DFT results

At the HSE06-D3(BJ)//r2SCAN+rVV10 level, the etch step (*Si)SiHF2 + H2O(g) → *SiH + SiHF2(OH)(g) (H2O breaking the last Si-Si back bond) on H-terminated Si(111) (one H per surface Si atom) (in-plane cell area of 1.15 nm²) (remark: r2SCAN+rVV10 missed its lab check on barriers) shows an E_a (from the adsorbed state) of 1.31 eV, an energy of the transition state with respect to the infinitely separated reactants of 1.11 eV, a ΔE‡_rev (adsorbed products → TS) of 2.11 eV and an overall activation energy (maximum energy rise from any state to any later state, desorption included) of 1.31 eV.
At the transition-state theory on RPBE with r2SCAN+rVV10's prefactor level, a single Ir adatom at a close-packed step of W(110) (remark: the same calculation in r2SCAN+rVV10 missed its lab check on barriers; the prefactor is assumed, and may be tenfold off) shows an interlayer mass-transport rate per path, exchange mechanism, downward, at 25 °C of 1.2e-12 s⁻¹, an interlayer mass-transport rate per path, exchange mechanism, downward, at 100 °C of 7.6e-08 s⁻¹, an interlayer mass-transport rate per path, exchange mechanism, downward, at 250 °C of 0.023 s⁻¹ and an interlayer mass-transport rate per path, exchange mechanism, downward, at 400 °C of 24 s⁻¹.
According to ωB97M-V/C-PCM//B3LYP-D4, HF-induced splitting of Sc(OH)₂(H₂O)-OSc(OH)₂(H₂O) (Sc₂O₃ model cluster) at its Sc–O bond under aqueous conditions (3 additional explicit H₂O, etchant at 1 mol L⁻¹, path starting with binding of the new group at the metal center) (remark: this method missed its lab check; includes the metal's uptake of water; the metal may hold too few waters; forms with a further bridge, which can be much lower, were left out) has a G_rel of the product complex (25 °C, reference: infinitely separated reactants) of -121.0 kJ/mol.
According to r2SCAN+rVV10, an unsupported 5-cation-layer Hf₀.₅Zr₀.₅O₂ (1̄11) slab cleaved from the monoclinic P21/c phase (alternate-plane Hf/Zr ordering, ε_biaxial = +1.5%, bare surfaces) (remark: not checked against measurements) has a distance between cation planes 1 and 2, counting inward from the surface (average of top and bottom faces) of 3.131 Å and a distance between cation planes 2 and 3, counting inward from the surface (average of top and bottom faces) of 3.119 Å.